Calculated properties

| Formula | Space group | Case | experimental value | Functional | Result |
|---|---|---|---|---|---|
| Sr3CaCl4F4 | P4mm | - | - | AFQMC on cohesion (against r2SCAN) | AFQMC correction to the cohesive energy -0.05 eV per atom |
| Sc2Ni6B | Fm-3m | (311) facet | - | DFT (r2SCAN) | E_surf 2.06 J/m² |
| Ca2PbO4 | Pbam | - | - | DFT (r2SCAN) | compression modulus 118 GPa |
| Ba4SnS5 | Cm | - | - | G0W0 with spin-orbit coupling | computed electronic band gap 2.44 eV |
| NaAu4F5 | I4/m | - | - | hybrid DFT (HSE06) | computed lowest direct bandgap 0.39 eV |
| 2H-MoS2 | P63/mmc | - | - | hybrid DFT (HSE06) | computed lowest direct bandgap 2.12 eV |
| NiPtF6 | R-3 | - | - | r2SCAN+U | average linear thermal expansion coefficient at 300 K from r2SCAN+U in the full quasi-harmonic approximation 17.8 ppm/K; percentage of the positive CTE contribution offset by negative-Grüneisen modes at 300 K (r2SCAN+U) 0.00 % |
| cubic MnZrF6 | - | - | - | PET-OMat corrected by r2SCAN, by classical dynamics | mean linear thermal expansivity α in the range 300–800 K -3.8 ppm/K |
| Ca2NCl | R-3m | - | - | DFT (r2SCAN) | heat of formation -1.83 eV per atom |
| orthorhombic perovskite BaPbO3 | - | - | BaPbO3 (perovskite type): density = 8.352 g/cm³ (X-ray cell volume) | DFT (r2SCAN) | mass per unit volume 8.26 g/cm3; formation energy with respect to competing phases -30 meV per atom; atomisation energy per atom 4.59 eV per atom |
| K2Sr3I8 | C2/m | - | - | hybrid DFT (HSE06) | computed electronic band gap 5.06 eV |
| Ta3Cr3N | Fd-3m | - | - | DFT (r2SCAN) | mass per unit volume 12.76 g/cm3; formation energy with respect to competing phases 40 meV per atom; atomisation energy per atom 5.99 eV per atom; Fermi-level density of states 0.60 per eV per atom |